Simulation summary

Calculations on C15H12O2 (P2_1) with r²SCAN+rVV10 shifted to the HSE06 gap yield a refractive index in the long-wavelength limit of 1.78, an electronic contribution to the dielectric constant of 3.17, an index of refraction n for 589 nm light of 1.82, a static electronic birefringence of 0.087, a birefringence at a wavelength of 589 nm of 0.095 and an Abbe value of 25.

Calculations on La2MnO2Se2 (P-4m2) with r2SCAN yield a largest local spin moment inside an integration sphere of 4.21 μB.

Calculations on ReYSr2O6 (P2_1/c) with r2SCAN yield an avg. spin mag. moment per Re (own + induced) of 2 μB.

Calculations on AlVO3 (P21/m) with r²SCAN+U yield a mean net atomic charge of Al from Bader analysis of 2.58 e, a mean net atomic charge of V from Bader analysis of 1.94 e and a mean net atomic charge of O from Bader analysis of -1.51 e.

With r2SCAN, we obtain for Cu4PdSr2Si3 (P-4m2) a principal EFG component V_zz at the Sr site of -1.04 ×10²¹ V/m², an EFG asymmetry (Sr) of 0.65, a magnitude of e²qQ/h at the Sr site of 7.70 MHz, a maximum strontium nuclear quadrupole resonance (NQR) frequency of 1.24 MHz, a principal EFG component V_zz at the Pd site of 5.87 ×10²¹ V/m² and an EFG asymmetry (Pd) of 0.00.

Calculations on La3CF5 (C2/c) with r2SCAN yield an electron DOS effective mass of 4.2 m_0, an effective density of states at the conduction band edge at 300 K of 2.2e+20 cm⁻³, a splitting between the lowest and second-lowest conduction bands of 0.02 eV, a m_h of 9.6 m_0, a hole density-of-states effective mass of 6.7 m_0 and a hole effective density of states (Nv) at 300 K of 4.3e+20 cm⁻³.

Calculations on Ga3CuPt2 (R-3c) with r2SCAN yield a hyperbolic bandwidth of 0.00 eV and a mean interband ε″ (800–2500 nm) of 31.

With r2SCAN, we obtain for BaLa3Au4 (Pm) a free-carrier plasma frequency of 2.72 eV, a √⟨v_F²⟩ of 2.91 ×10⁵ m/s, a product of resistivity and mean free path of 21.3 ×10⁻¹⁶ Ω m², a lowest Drude plasma frequency of 2.57 eV, a maximum plasma frequency of 2.93 eV and a figure of merit ρλ along the optimal transport axis of 19.0 ×10⁻¹⁶ Ω m².